Calculated properties

With r2SCAN meta-GGA, we obtain for TiTaPd₄ (P4/mmm) a real permittivity ε′ at 633 nm of 18 and an imaginary part of the dielectric function at 633 nm of 17.